We ran DFT-PBEsol on B8 Hf3 Sc1 (P6/mmm) and found that its DOS within ~0.4 eV of EF is 0.138 states/eV per atom, its arithmetic mean of the Voigt and Reuss shear moduli is 253.7 GPa, its VRH-averaged elastic modulus E is 568.7 GPa, its C11 is 612.0 GPa, its C12 is 56.32 GPa and its C13 is 112.4 GPa.
We ran DFT (LDA) on AlB2-type HfB2 (P6/mmm) and found that its DOS within ~0.4 eV of EF is 0.087 states/eV per atom.